Calculated properties

At the PBEsol level, As3B2Ga in Imm2 (lattice fixed to that of GaB2P3) shows a calculated band gap Eg of 0.00 eV.